First-principles data

At the mBEEF level, FeRe in Pmma, No. 51 shows a density of electronic states g(E) within roughly 0.2 eV on either side of the Fermi level of 0.886 states/eV per atom and a mean carrier speed at the Fermi energy of 4.024 10⁵ m/s. According to DFT (r2SCAN), CoPtNi2Si4 in Pm (-1% uniaxial strain along [100]) has a density of electronic states g(E) within roughly 0.2 eV on either side of the Fermi level of 0.259 states/eV per atom and a uniaxial tensile stress (negative in compression) of -2.453 GPa. According to DFT (r2SCAN), Sn2InPd4Sb in Pmm2, No. 25 has a density of electronic states g(E) within roughly 0.2 eV on either side of the Fermi level of 0.382 states/eV per atom, a Hill shear modulus of 27.00 GPa, a Young's modulus (Voigt–Reuss–Hill average) of 74.99 GPa, a Poisson's ratio (Hill) of 0.389, a polycrystalline longitudinal elastic wave velocity v_l of 3.888 km s⁻¹ and a shear sound speed (polycrystalline) of 1.660 km s⁻¹. According to hybrid DFT (HSE06), Ge3Si3C4 in R3m, No. 160 has a density of electronic states g(E) within roughly 0.2 eV on either side of the Fermi level of 0.162 states/eV per atom. According to r2SCAN+SOC, TaHf2C2N in Imm2, No. 44 has a density of electronic states g(E) within roughly 0.2 eV on either side of the Fermi level of 0.256 states/eV per atom. At the DFT (LDA) level, TiTe2 (titanium ditelluride) in P6_3mc, No. 186 shows a density of electronic states g(E) within roughly 0.2 eV on either side of the Fermi level of 0.523 states/eV per atom. At the r2SCAN-L level, Al2NiCo in Pmma, No. 51 (in the RhNiAl2 lattice) shows a density of electronic states g(E) within roughly 0.2 eV on either side of the Fermi level of 0.640 states/eV per atom. According to TM, Ti3MoAl2 in P4/mmm has a density of electronic states g(E) within roughly 0.2 eV on either side of the Fermi level of 0.664 states/eV per atom. At the DFT (r2SCAN) level, CdIn6Ca2 in P-3m1, No. 164 shows a density of electronic states g(E) within roughly 0.2 eV on either side of the Fermi level of 0.366 states/eV per atom. According to MN15-L, NiPd2Fe in P2/m, No. 10 (under 12 GPa) has a density of electronic states g(E) within roughly 0.2 eV on either side of the Fermi level of 0.743 states/eV per atom, a mean carrier speed at the Fermi energy of 3.823 10⁵ m/s, a spin polarization ratio near the Fermi energy of -68.04 % and a largest single-site spin moment (m_max) of 3.380 Bohr magnetons. According to WC, BiMg5Ga2 in I4/mmm, No. 139 has a density of electronic states g(E) within roughly 0.2 eV on either side of the Fermi level of 0.411 states/eV per atom. According to BEEF-vdW, V3BC3 in Imm2, No. 44 has a density of electronic states g(E) within roughly 0.2 eV on either side of the Fermi level of 0.708 states/eV per atom.